Simulation summary

[r2SCAN+rVV10] Si(100)-(2×1), with one H on each dimer atom, etch step (*Si)2(*SiH)SiBr + HBr(g) → (*Si)(*SiH)SiBr2 + *SiH (HBr breaking the Si-Si back bond), 1.18 nm² cell: length of the new silicon–bromine bond in the reaction product = 2.26 Å, length of the new silicon–hydrogen bond in the reaction product = 1.50 Å